Calculated properties

1. Tl2CuNbS4 [No. 70]: r2SCAN+rVV10 density ρ 5.68 g/cm^3, energy above the lowest-energy combination of other phases 7 meV per atom, E_coh per atom 4.24 eV atom⁻¹
2. CdGaAlTe4 [I-4]: r2SCAN+rVV10 density ρ 5.33 g/cm^3, energy above the lowest-energy combination of other phases 0 meV per atom, E_coh per atom 3.09 eV atom⁻¹